[DSH] C8H4As2 [P21/c]: calculated band gap E_g = 3.06 eV